First-principles data

At the DFT-r2SCAN level, Ga2S2Se in Cc shows a largest longitudinal component of the piezoelectric stress tensor in any direction of 0.23 C/m², a maximum longitudinal piezoelectric strain constant of 3.8 pC/N, a largest shear piezoelectric strain coefficient of 7.7 pC/N, a magnitude of the hydrostatic piezoelectric strain constant of 4.2 pC/N, an effective g33 along the optimum direction of 47.3 mV m/N and a max. thickness-mode k² of 0.8 %.
According to DFT-r2SCAN, Bi6O16TiV2 in C2 has a largest longitudinal component of the piezoelectric stress tensor in any direction of 2.26 C/m², a maximum longitudinal piezoelectric strain constant of 25.1 pC/N, a magnitude of the hydrostatic piezoelectric strain constant of 27.3 pC/N, an effective g33 along the optimum direction of 69.2 mV m/N, a max. thickness-mode k² of 11.4 % and a maximum thickness-shear-mode (TSM) coupling coefficient k² of 11.1 %.